1. cobalt disilicide (space group Fm3̄m, cubic), In diffusion via vacancies, on Si's site, paired with a vacancy of Si: PBEsol on r²SCAN geometries (remark: the same calculation in r2SCAN missed its lab check; may not be converged with the cell's size) activation energy of diffusion at a fixed vacancy concentration 0.89 eV
2. Ru₂Al₃ (space group I4/mmm, tetragonal), Pt diffusion via vacancies, on Ru's site, paired with a vacancy of Ru: optB86b-vdW on r²SCAN geometries (remark: the same calculation in r2SCAN missed its lab check; an upper bound) activation energy of diffusion at a fixed vacancy concentration 3.07 eV
3. diniobium nitride (space group P3̄1m, trigonal), Zr diffusion via vacancies, on Nb's site, paired with a vacancy of Nb: optB86b-vdW on r²SCAN geometries (remark: the same calculation in r2SCAN missed its lab check) activation energy of diffusion at a fixed vacancy concentration 3.06 eV
4. TaN (space group P-62m), Os migration by the vacancy mechanism, on Ta's site, paired with a vacancy of Ta: PBEsol on r²SCAN geometries (remark: the same calculation in r2SCAN missed its lab check; may not be converged with the cell's size) activation energy of diffusion at a fixed vacancy concentration 3.47 eV
5. trimolybdenum silicide (space group Pm3̄n, cubic), Y diffusion via vacancies, on Mo's site, paired with a vacancy of Mo: optB86b-vdW on r²SCAN geometries (remark: the same calculation in r2SCAN missed its lab check) activation energy of diffusion at a fixed vacancy concentration 2.58 eV
6. purple plague (space group Fm3̄m, cubic), Si diffusion via vacancies, on Al's site, paired with a vacancy of Al: r2SCAN meta-GGA (remark: this method missed its lab check) activation energy of diffusion at a fixed vacancy concentration 1.14 eV
7. RhSi (space group Pnma), Al migration by the vacancy mechanism, on Si's site, paired with a vacancy of Si, axes b < a < c: RPBE on r²SCAN geometries (remark: the same calculation in r2SCAN missed its lab check) activation energy of diffusion at a fixed vacancy concentration 0.79 eV
8. divanadium nitride (space group P3̄1m, trigonal), Cd diffusion via vacancies, on V's site, paired with a vacancy of V: optB86b-vdW on r²SCAN geometries (remark: the same calculation in r2SCAN missed its lab check) activation energy of diffusion at a fixed vacancy concentration 2.25 eV
9. titanium silicon carbide (space group P6₃/mmc, hexagonal), Hf diffusion via vacancies, on Si's site, paired with a vacancy of Si: PBEsol on r²SCAN geometries (remark: the same calculation in r2SCAN missed its lab check) activation energy of diffusion at a fixed vacancy concentration 1.05 eV
10. OsAl (space group Pm3̄m, cubic), Mn diffusion via vacancies, on Al's site, paired with a vacancy of Al: r2SCAN meta-GGA (remark: this method missed its lab check) activation energy of diffusion at a fixed vacancy concentration 5.03 eV
11. HfN (space group Fm-3m), Cd migration by the vacancy mechanism, on N's site, paired with a vacancy of N: r2SCAN meta-GGA (remark: this method missed its lab check) activation energy of diffusion at a fixed vacancy concentration 2.91 eV
12. niobium diboride (space group P6/mmm, hexagonal), Ir diffusion via vacancies, on Nb's site, paired with a vacancy of Nb: PBEsol on r²SCAN geometries (remark: the same calculation in r2SCAN missed its lab check; an upper bound) activation energy of diffusion at a fixed vacancy concentration 4.63 eV